DFT results

With DD-PBE0 on HSE06 geometries, we obtain for S on O's site next to Zr on Hf's site in monoclinic HfO2 (P21/c) (charge +1, spin 1/2, on the O site with 3 Hf at a mean 2.08 Å, about C1 symmetry, nucleus: Hf with 6 O at 2.05 to 2.25 Å and 1 S at 2.43 Å, 2.43 Å from the atom with the most spin) (remark: this charge is never the stable one) a spin density integrated over the atom's Voronoi cell of 0.012 electrons.